CdI2-type hafnium disulphide, Au interstitial defect (Au_i) by r²SCAN+rVV10 → Bader charge of the Au atom (defect charge +3) 0.51 e, Bader charge of the Au atom (defect charge +2) 0.43 e, Bader charge of the Au atom (defect charge +1) 0.31 e
ordered Ga0.875Al0.125As (space group F-43m), Au interstitial defect (Au_i), chemically ordered alloy by r2SCAN → Bader charge of the Au atom (defect charge +1) -0.47 e, Bader charge of the Au atom (defect charge -1) -0.36 e
PZO (space group Pbam), Au interstitial defect (Au_i) by r2SCAN → Bader charge of the Au atom (defect charge +3) 0.96 e, Bader charge of the Au atom (defect charge +1) 0.22 e, Bader charge of the Au atom (defect charge -1) -0.59 e
orthorhombic molybdenum(VI) oxide, Au-on-Mo substitution (AuMo) by r²SCAN+rVV10 → Bader charge of the Au atom (defect charge +1) 1.51 e, Bader charge of the Au atom (defect charge 0) 1.35 e, Bader charge of the Au atom (defect charge -1) 1.38 e, Bader charge of the Au atom (defect charge -3) 1.41 e, Bader charge of the Au atom (defect charge -4) 1.15 e, Bader charge of the Au atom (defect charge -5) 0.78 e